Simulation summary

crystal & system & theory & remark & atoms-in-molecules (AIM) charge on Hf in the ground state [e] & QTAIM charge of Hf in the presence of the core hole, including the hole's charge [e] \\
\hline
amorphous HfO₂ surface with OH at an areal density of 6.7 nm⁻² & surface Hf atom (bonded to 6 O, and to N of the adsorbate; 3.2 Å below the adsorbate-free surface's top heavy atom) beside intact adsorbed pyridine, surface coverage 0.84 nm⁻² & r2SCAN on r2SCAN+rVV10 geometries & one small patch, and a learned potential made the glass & 2.62 & 2.76 \\